DFT results

When substitutional Sc on the Se site in freestanding 2H-WSe2 monolayer is calculated with r2SCAN+rVV10 (remark: a lower bound, as the guest's own compounds aren't counted; not checked against measurements), the W-rich formation energy for charge state q = 0, with scandium supplied from its hcp metal is 1.36 eV and the Se-rich formation energy for charge state q = 0, with scandium supplied from its hcp metal is 2.17 eV. We ran rev-vdW-DF2 on an adatom of Al on free-standing monolayer GeS (puckered) (remark: the same atoms are lower as another defect; not checked against measurements) and found that its zero-charge defect formation energy, bulk fcc aluminum reservoir is 1.52 eV. We ran DFT-HSE06 on Ga on In's site beside a vacancy of Se in free-standing monolayer InSe (remark: a lower bound, as the guest's own compounds aren't counted; not checked against measurements) and found that its formation energy of the neutral defect (In-rich, Ga from solid Ga) is 1.37 eV and its formation energy of the neutral defect (Se-rich, Ga from solid Ga) is 1.37 eV. When F on Sb's site in free-standing monolayer antimonene (buckled honeycomb) is calculated with r2SCAN+rVV10 (remark: depends on the cell's size; the same atoms are lower as another defect; not checked against measurements), the formation energy for charge state q = 0, with μ_Sb from solid Sb and the other species referenced to F2 gas is -1.81 eV and the E_f(q = 0) with μ_Sb from the pristine monolayer and other chemical potentials from the elements is -1.62 eV. When substitutional Ru on the Te site in freestanding 2H-MoTe2 monolayer is calculated with r2SCAN+rVV10 (remark: not checked against measurements), the formation energy of the neutral defect with hcp Ru and solid Te as references is 3.69 eV. We ran r2SCAN+rVV10 on silver on the nitrogen site in freestanding monolayer h-BN (remark: not checked against measurements) and found that its formation energy when neutral (from fcc Ag and N2 gas) is 8.95 eV. We ran r2SCAN+rVV10 on a V atom occupying the Sn lattice site in an unsupported 1T-SnS2 monolayer (remark: not checked against measurements) and found that its E_form (neutral, ref. bcc V and α-Sn) is -0.75 eV. We ran DFT-HSE06 on substitutional S on the Te site in freestanding GaTe monolayer (remark: not checked against measurements) and found that its E_f^0 (α-S and solid Te references) is -0.42 eV. When vanadium on Ti's site in free-standing monolayer TiS3 is calculated with rev-vdW-DF2 (remark: not checked against measurements), the formation energy when neutral (from bcc V and hcp Ti) is 1.48 eV. When Nb substituting for W next to F substituting for S in free-standing single-layer 2H-WS2 is calculated with DFT-HSE06 (remark: a lower bound, as the guest's own compounds aren't counted; not checked against measurements), the energy of formation of the uncharged defect in tungsten-rich conditions, with niobium referred to body-centred cubic Nb and fluorine to gaseous F2 is -3.76 eV and the energy of formation of the uncharged defect in sulfur-rich conditions, with niobium referred to body-centred cubic Nb and fluorine to gaseous F2 is -5.14 eV. When Fe on Hf's site in free-standing monolayer 1T-HfSe2 is calculated with r2SCAN+rVV10 (remark: depends on the cell's size; not checked against measurements), the formation energy when neutral (from bcc Fe and hcp Hf) is 4.57 eV. When substitutional Zr on the Pt site in freestanding 1T-PtSe2 monolayer is calculated with rev-vdW-DF2 (remark: a lower bound, as the guest's own compounds aren't counted; not checked against measurements), the Pt-rich formation energy for charge state q = 0, with zirconium supplied from its hcp metal is -2.49 eV and the Se-rich formation energy for charge state q = 0, with zirconium supplied from its hcp metal is -3.37 eV.